Simulation summary

Mn1 Nb2 W1 (Fm$\bar{3}$m) was studied in r²SCAN, where its average volume of niobium atoms by Bader partitioning equals 15.1 Å^3, its average volume of tungsten atoms by Bader partitioning equals 20.5 Å^3 and its average volume of manganese atoms by Bader partitioning equals 13.8 Å^3.